Simulation summary

We ran DFT-LDA on orthorhombic Nb2Al3 in Fdd2, No. 43 and found that its density of states within about 0.4 eV of the Fermi energy is 0.557 states/eV per atom.
We ran DFT (r2SCAN) on Mg_Zn^{×} in rhombohedral Mg5Zn in R32, No. 155 (48-atom simulation cell) (remark: doubtful) and found that its density of states within about 0.4 eV of the Fermi energy is 0.308 states/eV per atom.
We ran DFT (r2SCAN) on Ir_Ru (site 2 of 2) in tetragonal NbRu3 in I4/mmm, No. 139 (1 in every 24 substituted) and found that its density of states within about 0.4 eV of the Fermi energy is 0.993 states/eV per atom.
We ran DFT (r2SCAN) on v_Cu^{×} in hexagonal Nb2Cu3Al in P63/mmc, No. 194 (36-atom simulation cell) and found that its density of states within about 0.4 eV of the Fermi energy is 0.790 states/eV per atom, its spin polarization near E_F is -38.34 %, its total spin magnetic moment of the cell is 10.43 μ_B and its maximum site-projected spin moment is 0.647 μ_B.
When monoclinic LaCr4Al8 in C2/m, No. 12 is calculated with mBEEF, the density of states within about 0.4 eV of the Fermi energy is 0.575 states/eV per atom, the spin polarization near E_F is -8.91 % and the maximum site-projected spin moment is 1.309 μ_B.
We ran DFT-LDA on cubic Mg4As3 in I-43d, No. 220 and found that its density of states within about 0.4 eV of the Fermi energy is 0.498 states/eV per atom.
We ran HSEsol on rhombohedral NbAl8 in R3m, No. 160 (distant dopant pair) and found that its density of states within about 0.4 eV of the Fermi energy is 0.308 states/eV per atom.
We ran DFT (r2SCAN) on Ni_Ag in L1₂-ordered Pt3Ag (1 in every 8 substituted) and found that its density of states within about 0.4 eV of the Fermi energy is 0.934 states/eV per atom.